First-principles data

We ran LAK on r2SCAN geometries on an O atom (bonded to 3 In and 1 Zn; 2.69 Å from the defect) at interstitial H (charge +1; as a hydroxyl; nearest metals In at 2.5 Å, In at 2.7 Å, In at 2.7 Å, Zn at 2.8 Å and Zn at 2.9 Å) in amorphous In-Zn-O with In:Zn = 1:1 (remark: such values missed their lab check; a learned potential made the glass; includes a lasting rearrangement of the glass) and found that its ¹⁷O QCC (C_Q) is 2.00 MHz.

We ran r²SCAN on an O atom (bonded to 2 Ga and 1 Zn; 3.58 Å from the defect) at an O vacancy (charge +2; the missing O was bonded to 3 In and 1 Ga; nearest metals In at 2.0 Å, In at 2.2 Å, Ga at 2.8 Å, In at 2.8 Å and In at 3.5 Å) in amorphous InGaZnO₄ quenched at 270 K/ps (remark: not checked against measurements; a learned potential made the glass; the structure isn't a minimum in HSE06; includes a lasting rearrangement of the glass; without the cell's charged background, about 0.2 eV higher per unit of positive charge; with the core hole its sign may differ) and found that its O 1s binding energy shift without final-state effects, relative to the O average in the defect-free film is 0.08 eV and its initial-state chemical shift of the O 1s XPS binding energy from the same atom's defect-free value is -0.50 eV.

When decomposition of adsorbed RuH(PF₂) to adsorbed RuH and adsorbed PF₂ on the Ru(0001) surface is calculated with optB88-vdW//rev-vdW-DF2 (remark: the same calculation in rev-vdW-DF2 missed its lab check), the E_a from the adsorbed reactant is 0.47 eV.

We ran r2SCAN+rVV10 on a C atom (in C12H31MoN4; bonded to 3 H and N; one of 4 alike) of reacted Mo(NtBu)2(NMe2)2 (turned into C12H31MoN4 (with H from the slab, on O)) on a-SiO₂ with OH coverage of 4.1 nm⁻² (coverage 0.34 per nm²) (remark: one small patch, and a learned potential made the glass; the surface is metastable, as it has a lower form; other products may be lower) and found that its shortest C-H bond distance is 1.09 angstrom, its maximum bond distance r_max(C–H) is 1.10 angstrom, its interatomic distance between bonded C and N atoms is 1.45 angstrom and its z coordinate relative to the highest non-hydrogen atom of the slab without adsorbate is 2.5 angstrom.

We ran transition-state theory on r2SCAN+rVV10 on the reaction Hf(NMe2)4 → HfC8H24N4(H2)* (in which the surface's O-H bond parts, with what it took from the surface in brackets; Hf(NMe2)4 = tetrakis(dimethylamido)hafnium) at a full inhibitor layer of (dimethylamino)trimethylsilane (bound by SiMe3(NMe2) + H* → SiC3H9* + C2H7N; 2.7 per nm²), less one molecule per cell, on amorphous WO₃ with an OH density of 4.1 nm⁻², as a model of native W oxide (1.46 nm² cell, gas at 10 Pa) (remark: not checked against measurements; an unconfirmed saddle; one patch of a glass that a learned potential made; the product can fall back, so it assumes a further step that takes 1 s; with estimated vibrations) and found that its log10 of the net turnover frequency in s⁻¹ at 150 °C, neglecting competing reactions is -11.6, its log10 of the net turnover frequency in s⁻¹ at 250 °C, neglecting competing reactions is -12.9 and its log10 of the net turnover frequency in s⁻¹ at 350 °C, neglecting competing reactions is -13.9.

When O on N's site in a stack of amorphous Ta₂O₅ between TiN(001) electrodes with 5.2 more O per nm² (in the electrode's outer plane at interface 1, at a site bonded to 5 Ti, 8.6×10¹³ per cm²) is calculated with LAK (remark: one site in one model; not checked against measurements), the defect formation energy at the electrode Fermi level, referenced to O₂ and N₂ molecules is -2.65 eV.

We ran ωB97X-D3(BJ) on gaseous Ge(SiH3)2⁺ (doublet, cation of: bis(silyl)germanium) and found that its zero-point vibrational energy (ZPVE) is 1.342 eV.

We ran r²SCAN on a Ga atom (neighbours O at 1.85, 1.86, 1.87 and 1.88 Å; nearest metal Ga at 2.73 Å; 3.91 Å from the defect) at an O vacancy (charge +1; the missing O was bonded to 1 In and 2 Ga; nearest metals Ga at 1.5 Å, Ga at 2.5 Å, In at 2.6 Å, In at 3.4 Å and Ga at 3.6 Å) in amorphous In-Ga-O with In:Ga = 1:5 (remark: not checked against measurements; a learned potential made the glass; this method's Ga and In couplings were 30 to 70% too small in two measured radicals; the isotropic part lacks core polarization; this form is never the stable one in HSE06) and found that its A_iso(⁶⁹Ga) is 109 MHz, its ⁶⁹Ga principal hyperfine coupling (smallest in magnitude) is 105 MHz, its ⁶⁹Ga hyperfine coupling A_yy (intermediate-magnitude principal value) is 106 MHz and its ⁶⁹Ga HFC tensor principal value of greatest magnitude is 115 MHz.